TaNi₂(101) (I4/mmm), Ni-terminated, with Ta beneath by DFT (r2SCAN) → displacement of surface nickel atoms away from the middle of the slab -0.16 Å